With transition-state theory on r2SCAN+rVV10, we obtain for MoO2Cl2 adsorbed on a full inhibitor layer of butylphosphonic acid (bound by BuPO3H2 + OH* → PC4H10O3* + H2O; 4.5 per nm²) on m-ZrO2(-111) hydroxylated with 4.5 bridging OH nm⁻² (A = 1.33 nm² per cell) (remark: not checked against measurements; the reference layer relaxed to a lower form; with estimated vibrations) a log10 of the molecular desorption rate constant in s⁻¹ at 250 °C of 12.8.